Computed values

MgH2MoO5 (P-1), +2% uniaxial strain along [001], other dimensions held by PBE → mean distance to the nearest neighbour 1.545 Å, shortest distance from Mg to its first shell of neighbours 2.081 Å, longest distance from Mg to its first shell of neighbours 2.247 Å
MoHfS4, sheet, on the lattice of MoReS4 by PBE → mean distance to the nearest neighbour 2.427 Å, height between the outermost atoms 3.358 Å, mean distance from the Hf site to its 6 nearest neighbours 2.497 Å
rock-salt ZrN (Fm-3m), uniaxially strained by +3% along [111], zero transverse strain by PBEsol → mean distance to the nearest neighbour 2.299 Å, shortest distance from N to its first shell of neighbours 2.299 Å, longest distance from N to its first shell of neighbours 2.299 Å
TiZrSe2Te2, atomically thin sheet, fixed HfZrSe2Te2 cell by PBE → mean distance to the nearest neighbour 2.689 Å, height between the outermost atoms 3.276 Å, mean distance from the Ti site to its 6 nearest neighbours 2.718 Å
indium oxide In2O3 (Fdd2) by PBE (remark: doubtful) → mean distance to the nearest neighbour 2.127 Å, lattice constant a 10.49 Å, mean distance from the In site to its 4 nearest neighbours 2.188 Å
tungsten nitride W5N6 (P63/mcm), fixed Ta5N6 cell by PBE → mean distance to the nearest neighbour 2.151 Å, mean distance from the W site to its 6 nearest neighbours 2.167 Å
molybdenum selenide MoSe2, atomically thin sheet, -1.5% in-plane biaxial strain by PBE → mean distance to the nearest neighbour 2.541 Å, height between the outermost atoms 3.768 Å, shortest distance from Se to its first shell of neighbours 2.510 Å, longest distance from Se to its first shell of neighbours 2.628 Å
Fe-Co-Pd compound Fe4Co3Pd (Im-3m), +2.4% shear, axes [001] and [110] by LDA → mean distance to the nearest neighbour 2.418 Å, shortest distance from Pd to its first shell of neighbours 2.418 Å, longest distance from Pd to its first shell of neighbours 2.473 Å